Calculated properties

N on O's site near the interface of amorphous Al2O3 on amorphous InGaZn4O7, 1.0 Å into the amorphous InGaZn4O7 from interface 1, at a site bonded to 1 Al + 2 Ga + 1 Zn
functional: HSE06
remark: one site in one model; the glass itself may hold the carrier; a nearby site is lower; a lower state of another sort isn't counted; includes a wider rearrangement of the stack; not converged with the cell's size; an unsure charge correction; this method missed its lab check
Et − Ev (+5/+2), a-InGaZn4O7: 0.96 eV
depth of the (+5/+2) defect level below the conduction band edge of amorphous InGaZn4O7: 1.51 eV
Et − Ev (+5/+2), a-Al2O3: 0.79 eV
depth of the (+5/+2) defect level below the conduction band edge of amorphous Al2O3: 4.65 eV

Mg_Hf near the a-HfO2/a-InGaZn4O7 interface, within a-HfO2, 0.7 Å beyond interface 1, first shell of 5 O
functional: HISS
remark: one site in one model; a metastable level in HSE06; involves a charge at which the stack's own anions bond to each other; not converged with the cell's size; the same calculation in HSE06 missed its lab check
Et − Ev (+2/+1), a-InGaZn4O7: 2.36 eV